Formula  Space group  System  Method  Mean initial-state E_B(N 1s) [eV]  Range of initial-state N 1s binding energies across sites [eV]
Ti3GeN2  P63/mmc  element: N  r2SCAN, initial state alone  397.30  0.00